Computed values

monoclinic HfO2, pair made of fluorine on the oxygen site and an oxygen vacancy defect, O sites: CN = 4 to Hf, d_avg = 2.20 Å, and CN = 3 to Hf, d_avg = 2.08 Å, M = 1 μB (q = +2), 0 μB (q = +1), metastable at q = +2 by DD-r2SCAN (remark: the pair isn't bound at some charges) -> mass-weighted displacement ΔQ between charge states +2 and +1 2.90 amu^½ Å, largest single-atom relaxation between charge states +2 and +1 0.10 Å